Computed values

BaPbTi2O6 in R3m | optB88-vdW | V/N 12.9 Å^3/atom